Calculated properties

Crystal & Symmetry & System & Method & Remark & Surface energy γ [J m-2] \\
\hline
MgCoGe & P4/nmm & (100) surface plane, film thickness 13.4 Å & DFT (PBEsol) & - & 1.52 \\
Ruddlesden-Popper Ba$_2$SnO$_4$ & I4/mmm & (100) surface plane, film thickness 4.2 Å & HSE06 hybrid DFT & - & 0.76 \\
Ba$_2$P & Fd$\bar{3}$m & (001) surface plane, film thickness 13.1 Å & HSE06 hybrid DFT & doubtful: it includes the strain energy of another functional's geometry & 0.31 \\
RhGe$_4$ & P3$_1$21 & (10$\bar{1}$0) surface plane, film thickness 3.6 Å & PET-OMat-S (machine-learned potential) & - & 0.85 \\